Q: What does PBE+D3(BJ) give for 3R-NbS2 in No. 160?
A: The density of electronic states g(E) within roughly 0.2 eV on either side of the Fermi level is 0.859 states/eV per atom, the average vF is 2.487 10⁵ m/s, the intraband plasma frequency ωp (isotropic average) is 3.155 eV, the free-carrier plasma energy in the ab plane is 3.642 eV, the c-axis Drude plasma frequency is 1.828 eV and the orientation-averaged ρλ product is 14.66 10⁻¹⁶ Ω m².